MnFeB2 (Pmn21), (100) surface, 7.4 Å film by GGA-PBEsol => mean nearest-neighbour distance 1.923 Å, slab thickness between the outermost nuclei 5.913 Å, minimum nearest-neighbour distance 1.754 Å